adsorbed Ti(CH3) on Si–Ti-terminated C54-TiSi2(131) (lattice constants ordered a < b < c) by rev-vdW-DF2 → shortest bond from adsorbate Ti to surface Si 2.46 Å, shortest bond from adsorbate Ti to surface Ti 2.76 Å, shortest bond from adsorbate C to surface Ti 2.32 Å, Ti-C bond length within the adsorbate 2.17 Å, longest C-H bond length within the adsorbate 1.12 Å